Computed values

- monoclinic cobalt metagermanate: r²SCAN+U shifted to the HSE06 gap refractive index in the long-wavelength limit 1.92, high-frequency dielectric constant 3.67, 589 nm refractive index 1.96, long-wavelength birefringence 0.043, birefringence value (Δn) at λ = 589 nm 0.045, Abbe coefficient 31
- CaPd3Bi2 [C2/m]: DFT-r2SCAN Pd 4d PDOS per atom integrated over occupied states 9.4, centre of gravity of the occupied Pd 4d states with respect to the Fermi energy -2.89 eV, Bi 6s PDOS per atom integrated over occupied states 1.8, centre of gravity of the occupied Bi 6s states with respect to the Fermi energy -11.34 eV, Bi 6p PDOS per atom integrated over occupied states 3.5, centre of gravity of the occupied Bi 6p states with respect to the Fermi energy -3.35 eV
- Ca2Pd3PtSb4 [P-4m2]: DFT-r2SCAN volume-normalized absorption cross section of a small nanosphere in water (400–700 nm) 27 μm²/μm³, volume-normalized absorption cross section of a small nanosphere in water (700–1350 nm) 5.6 μm²/μm³
- Zr2Al3C4 [P63/mmc]: DFT-r2SCAN T_vis of a 10 nm film 40 %, spectral width of the hyperbolic regime 0.95 eV, mean interband ε″ (800–2500 nm) 0.66
- Na3VP3O9N [P213]: r²SCAN+U N 2p PDOS per atom integrated over occupied states 4.4, barycentre of the filled part of the N 2p band referenced to the valence band edge E_v -5.66 eV
- VNiZn2 [P4mm]: DFT-r2SCAN DOS at the Fermi level 0.39 per eV per atom
- NdHg2 [P6/mmm]: DFT-r2SCAN Nd 5d PDOS per atom integrated over occupied states 2.6, centre of gravity of the occupied Nd 5d states with respect to the Fermi energy -2.09 eV, Hg 5d PDOS per atom integrated over occupied states 9.9, centre of gravity of the occupied Hg 5d states with respect to the Fermi energy -7.76 eV
- NiRhB [C2/m]: DFT-r2SCAN reflectance at 450 nm 46 %, reflectance at 550 nm 53 %, reflectance at 633 nm 56 %, reflectance at 650 nm 56 %
- Fe4Ni3Si [Immm]: DFT-r2SCAN K_0 187 GPa
- Ba3InSb2O9 [P-3m1]: DFT-r2SCAN volume-normalized absorption cross section of a small nanosphere in water (400–700 nm) 5.7 μm²/μm³, volume-normalized absorption cross section of a small nanosphere in water (700–1350 nm) 24 μm²/μm³
- C9H11NOS [P-1]: r²SCAN+rVV10 shifted to the HSE06 gap n at 589 nm along the indicatrix axis 40° from the crystallographic c axis 1.59, index of refraction at 589 nm along a principal axis tilted 27° from b 1.73, refractive index at 589 nm in a direction 49° from the a axis 2.08
- MoPt9Zn2 [P4/mmm]: DFT-r2SCAN DOS at the Fermi level 0.69 per eV per atom